Computed values

With DFT (r2SCAN), we obtain for Ni2RhBi4 in C2/m a volume of 22.2 Å³ per atom.